Calculations on an O vacancy near the interface of SiO2 on Si3N4 (0.2 Å into the amorphous SiO2 from interface 2, at a site bonded to 2 Si) with TASK (remark: one site in one model; one charge is only metastable; the defect moves or rebonds away from this site; the same calculation in HSE06 missed its lab check) yield a defect level (+2/0) above EV of a-Si3N4 of -0.29 eV and a defect level (+1/0) above EV of a-Si3N4 of -0.72 eV.
Calculations on N-vacancy defect near the interface of an amorphous Al2O3 film on amorphous Si3N4 (distance to interface 2 = 0.2 Å, in a-Si3N4, nearest neighbors 2 × Al, 2 × Si) with DFT (r2SCAN) (remark: one site in one model; the same calculation in HSE06 missed its lab check) yield a defect level (0/-1) above EV of a-Si3N4 of 1.71 eV.